Calculated properties

Compound & Symmetry & Functional & Remark & Enthalpy of formation [eV per atom] \\
\hline
CrGeAl$_2$ & No. 139 & BEEF-vdW & - & 0.00 \\
Y$_3$Ga$_3$Zn$_2$N$_2$ & No. 166 & PBEsol & - & -0.44 \\
MnIr$_4$CuAl$_2$ & No. 123 & r²SCAN & - & -0.61 \\
ScSi2 & I41/amd & r2SCAN-L & doubtful: it includes the strain energy of another functional's geometry & -0.32 \\
Cu$_2$In$_2$O$_2$SSe & No. 99 & rev-vdW-DF2 & - & -0.74 \\
InAl3N2As2 & Cm & mBEEF & doubtful: it includes the strain energy of another functional's geometry & -0.51 \\
Mg8TiSi3Se16 & Pm & r²SCAN & - & -1.14 \\
Ni2CuSn4 & R-3m & optPBE-vdW & - & -0.13 \\
TiHfCN & P4/mmm & PET-OMAD-S (machine-learned potential) & - & -1.49 \\
Ca2MgGeN & P4/mmm & HSE06 & - & -0.65 \\
CsCuZnSe$_2$ & No. 67 & r²SCAN & - & -0.86 \\
MgCu2GeTe4 & Amm2 & r²SCAN & - & -0.29 \\